First-principles data

The (10-10) surface of ZnSnF6 (R-3) (6.0 Å film) was studied in HSE06, where its conduction band minimum below the vacuum level equals 5.56 eV.